DFT results

* CsGaSe2 [No. 15]: GGA-PBEsol θD^el 127.5 K
* Pb2MgSn3Se6 [No. 12]: GGA-PBEsol θD^el 226.4 K